Calculated properties

Q: What does r²SCAN ΔSCF give for aluminum-site carbon (C_Al) in alpha-Al2O3 (#167) (charge -1, atom: Al with 6 O at 1.87 to 2.18 Å and 1 C at 2.10 Å, 2.1 Å from the defect) (remark: such values missed their lab check, which had only other elements)?
A: The Al 2p XPS chemical shift relative to the defect-free host is -0.41 eV, the initial-state Al 2p binding-energy shift with respect to the pristine crystal is -0.25 eV and the core-hole screening component of the aluminum 2p XPS chemical shift vs. the defect-free crystal is -0.16 eV.